Q: What does harmonic transition-state theory on optB88-vdW//rev-vdW-DF2 give for the reaction IrCl(CO)3* → IrCl(CO)2* + CO* on Ir(111) precovered with 5.8 CO per nm² (1.03 nm² cell) (remark: the same calculation in rev-vdW-DF2 missed its lab check on clean surfaces' barriers; the layer rearranges into a higher form than its reference, and a lower one may exist; may be too fast, as any rise to the separated fragments isn't counted)?
A: The log10(k1/s⁻¹), forward step, T = 200 °C is 9.8, the log10(k1/s⁻¹), forward step, T = 300 °C is 10.3, the log10(k1/s⁻¹), forward step, T = 400 °C is 10.6 and the log10 γ (reaction probability per gas-phase collision with the surface, no blocking by the layer, 300 °C) is 0.0.

Task: estimate the harmonic transition-state theory on rev-vdW-DF2 result for the reaction AlH3(N(CH3)3)* → AlH2(N(CH3)3)* + H* on Al/Ni-terminated NiAl(110) precovered with 1.2 iPr-dad per nm² (1.64 nm² cell, iPr-dad: 1,4-diisopropyl-1,4-diazabutadiene) (remark: this method missed its lab check on clean surfaces' barriers; may be too fast, as any rise to the separated fragments isn't counted).
Answer: log10(k1/s⁻¹), forward step, T = 200 °C 12.7, log10(k1/s⁻¹), forward step, T = 300 °C 12.8, log10(k1/s⁻¹), forward step, T = 400 °C 12.9 and log10 γ (reaction probability per gas-phase collision with the surface, no blocking by the layer, 300 °C) 0.0

Q: What does harmonic transition-state theory on rev-vdW-DF2 give for C2H6* dissociation to C2H5* and H* on C54-phase TiSi2(131) with mixed Si/Ti termination (indexed with a < b < c) (remark: this method missed its lab check on barriers; the barrier may be too low, as DFT didn't follow the whole path)?
A: The log10(k1/s⁻¹), forward step, T = 200 °C is 3.9, the log10(k1/s⁻¹), forward step, T = 300 °C is 5.3, the log10(k1/s⁻¹), forward step, T = 400 °C is 6.2, the base-10 logarithm of the per-site reverse rate constant in s⁻¹ at 300 °C and unit coverages is 8.0 and the base-10 logarithm of the reactive sticking coefficient at 300 °C is -4.9.

Q: What does harmonic transition-state theory on r²SCAN+rVV10//rev-vdW-DF2 give for the reaction Rh(C2H4)2(acac)* + O* → Rh(C2H4)2* + CH3C(O)2CHC(CH3)O* on Rh(211) precovered with 7.9 O per nm² (1.78 nm² cell, acac: acetylacetonate) (remark: the same calculation in rev-vdW-DF2 missed its lab check on clean surfaces' barriers; the surface itself rearranges; the layer rearranges into a higher form than its reference, and a lower one may exist; the barrier may be too high, as the path starts above the reactants' lowest state; only an estimate, as no saddle converged; the slab's lower magnetic state isn't used; may be too fast, as any rise to the separated fragments isn't counted)?
A: The lg(kf/s⁻¹) at 200 °C, site-normalised, unit coverages is -15.1, the lg(kf/s⁻¹) at 300 °C, site-normalised, unit coverages is -10.2 and the lg(kf/s⁻¹) at 400 °C, site-normalised, unit coverages is -6.8.

Q: What does harmonic transition-state theory on r²SCAN+rVV10//rev-vdW-DF2 give for the reaction SiH(CH3)3* → Si(CH3)3* + H* on Ru(0001) precovered with 9.8 O per nm² (1.02 nm² cell) (remark: the same calculation in rev-vdW-DF2 missed its lab check on clean surfaces' barriers; may be too fast, as any rise to the separated fragments isn't counted)?
A: The log10(k1/s⁻¹), forward step, T = 200 °C is 10.0, the log10(k1/s⁻¹), forward step, T = 300 °C is 10.4 and the log10(k1/s⁻¹), forward step, T = 400 °C is 10.6.

Q: What does harmonic transition-state theory on rev-vdW-DF2 give for Ni(CH3)Cl* dissociation to NiCl* + CH3* on Ni2Al3(10-11)-Al (remark: this method missed its lab check on barriers; the saddle has no imaginary mode on a rigid slab)?
A: The log10(k1/s⁻¹), forward step, T = 200 °C is 9.9, the log10(k1/s⁻¹), forward step, T = 300 °C is 10.4, the log10(k1/s⁻¹), forward step, T = 400 °C is 10.7 and the base-10 logarithm of the per-site reverse rate constant in s⁻¹ at 300 °C and unit coverages is 6.9.

Q: What does harmonic transition-state theory on rev-vdW-DF2 give for the reaction SiCl4* → SiCl3* + Cl* on Si-terminated CoSi2(111) precovered with 2.7 Me-amd per nm² (1.49 nm² cell, Me-amd: N,N'-dimethylacetamidinate) (remark: this method missed its lab check on clean surfaces' barriers; the layer has a lower arrangement that the search missed; the barrier may be too low, as DFT didn't follow the whole path; may be too fast, as any rise to the separated fragments isn't counted)?
A: The log10(k1/s⁻¹), forward step, T = 200 °C is 6.7, the log10(k1/s⁻¹), forward step, T = 300 °C is 7.9, the log10(k1/s⁻¹), forward step, T = 400 °C is 8.8 and the log10 γ (reaction probability per gas-phase collision with the surface, no blocking by the layer, 300 °C) is -1.3.

Task: estimate the harmonic transition-state theory on optB88-vdW//rev-vdW-DF2 result for the SiH3N(CH3)2* → N(CH3)2* + SiH3* step on Si-terminated tetragonal-phase MoSi2(112) at a (CH3)3CN pre-coverage of 2.4 nm⁻² (periodic surface cell of 1.65 square nanometres) (remark: the same calculation in rev-vdW-DF2 missed its lab check on clean surfaces' barriers; DFT didn't follow the whole path; may be too fast, as any rise to the separated fragments isn't counted).
Answer: log10(k1/s⁻¹), forward step, T = 200 °C -4.1, log10(k1/s⁻¹), forward step, T = 300 °C -1.7, log10(k1/s⁻¹), forward step, T = 400 °C 0.1 and log10 γ (reaction probability per gas-phase collision with the surface, no blocking by the layer, 300 °C) -13.5

Task: estimate the harmonic transition-state theory on RPBE//rev-vdW-DF2 result for the reaction MoH2Cp2* → MoH2(cyclo[CCHCHCHCH])(Cp)* + H* on Mo(321) precovered with 6.6 CO per nm² (periodic surface cell of 1.67 square nanometres) (remark: an adsorbate's ring lies on the surface, and has nearly left its metal; the barrier may be too low, as DFT didn't follow the whole path; DFT didn't follow the whole path; may be too fast, as any rise to the separated fragments isn't counted).
Answer: log10(k1/s⁻¹), forward step, T = 200 °C 0.9, log10(k1/s⁻¹), forward step, T = 300 °C 3.1 and log10(k1/s⁻¹), forward step, T = 400 °C 4.6

Task: estimate the harmonic transition-state theory on RPBE//rev-vdW-DF2 result for RuCl(CO)3(ads) → RuCl(CO)2(ads) + CO(ads) on mixed-terminated (Al/Ru) RuAl(110).
Answer: log10(k1/s⁻¹), forward step, T = 200 °C 13.0, log10(k1/s⁻¹), forward step, T = 300 °C 13.1, log10(k1/s⁻¹), forward step, T = 400 °C 13.1 and base-10 logarithm of the per-site reverse rate constant in s⁻¹ at 300 °C and unit coverages 7.4

Q: What does harmonic transition-state theory on rev-vdW-DF2 give for AlH2(CH3)* dissociation to AlH(CH3)* + H* on the (110) face of Al-terminated D0₂₃ (ZrAl3-type) ZrAl3 (remark: this method missed its lab check on barriers)?
A: The log10(k1/s⁻¹), forward step, T = 200 °C is 10.5, the log10(k1/s⁻¹), forward step, T = 300 °C is 11.1, the log10(k1/s⁻¹), forward step, T = 400 °C is 11.5, the base-10 logarithm of the per-site reverse rate constant in s⁻¹ at 300 °C and unit coverages is 11.8 and the base-10 logarithm of the reactive sticking coefficient at 300 °C is 0.0.

Q: What does harmonic transition-state theory on r²SCAN+rVV10//rev-vdW-DF2 give for the reaction AlH(hfac)* → Al(hfac)* + H* on Al/Cu-terminated θ-CuAl2(101) (hfac: hexafluoroacetylacetonate) (remark: the same calculation in rev-vdW-DF2 missed its lab check on barriers)?
A: The log10(k1/s⁻¹), forward step, T = 200 °C is 6.9, the log10(k1/s⁻¹), forward step, T = 300 °C is 8.1, the log10(k1/s⁻¹), forward step, T = 400 °C is 8.9 and the base-10 logarithm of the per-site reverse rate constant in s⁻¹ at 300 °C and unit coverages is 7.4.

Task: estimate the harmonic transition-state theory on optB88-vdW//rev-vdW-DF2 result for the reaction NiCp(NO)* → Ni(NO)* + (Cp)* on Ni-terminated δ-Ni2Si(100) (axes b < a < c) precovered with 5.7 CH3 per nm² (1.05 nm² cell) (remark: the same calculation in rev-vdW-DF2 missed its lab check on clean surfaces' barriers; the layer rearranges into a higher form than its reference, and a lower one may exist; may be too fast, as any rise to the separated fragments isn't counted).
Answer: log10(k1/s⁻¹), forward step, T = 200 °C -2.6, log10(k1/s⁻¹), forward step, T = 300 °C 0.3, log10(k1/s⁻¹), forward step, T = 400 °C 2.4 and log10 γ (reaction probability per gas-phase collision with the surface, no blocking by the layer, 300 °C) -2.7

Task: estimate the harmonic transition-state theory on optB88-vdW//rev-vdW-DF2 result for the reaction Hf(N(CH3)2)3(NH)* + H* → Hf(N(CH3)2)2(NH)* + HN(CH3)2* on Hf/N-terminated HfN(100) (remark: the same calculation in rev-vdW-DF2 missed its lab check on barriers; a much lower path may exist).
Answer: lg(kf/s⁻¹) at 200 °C, site-normalised, unit coverages -12.1, lg(kf/s⁻¹) at 300 °C, site-normalised, unit coverages -7.7, lg(kf/s⁻¹) at 400 °C, site-normalised, unit coverages -4.6 and base-10 logarithm of the per-site reverse rate constant in s⁻¹ at 300 °C and unit coverages 3.8

Q: What does harmonic transition-state theory on RPBE//rev-vdW-DF2 give for bond scission in adsorbed SiHF yielding SiH* + F* on the Ni/Si termination of NiSi(010) (Miller indices for b < a < c) (remark: the barrier may be far too high, as the top wasn't joined to the reactant; no saddle, as the path falls straight to the products)?
A: The log10(k1/s⁻¹), forward step, T = 200 °C is 6.9, the log10(k1/s⁻¹), forward step, T = 300 °C is 7.9, the log10(k1/s⁻¹), forward step, T = 400 °C is 8.6 and the base-10 logarithm of the per-site reverse rate constant in s⁻¹ at 300 °C and unit coverages is 6.2.

Q: What does harmonic transition-state theory on r²SCAN+rVV10//rev-vdW-DF2 give for the reaction TaH(NH2)Cp2* + H* → Ta(NH2)Cp2* + H2* on N-terminated ε-TaN(10-11) (remark: the same calculation in rev-vdW-DF2 missed its lab check on barriers; an adsorbate's ring lies on the surface, and has nearly left its metal; the path's real top is probably higher; only an estimate, as no saddle converged; a reactant or product has no intact minimum)?
A: The lg(kf/s⁻¹) at 200 °C, site-normalised, unit coverages is -4.4, the lg(kf/s⁻¹) at 300 °C, site-normalised, unit coverages is -1.2 and the lg(kf/s⁻¹) at 400 °C, site-normalised, unit coverages is 1.1.